Computed values

1. Al2MgSe4 (#39): HSE06 formation energy -1.1 eV per atom
2. ZrCe2O6 (#164): r2SCAN+rVV10 formation energy -3.8 eV per atom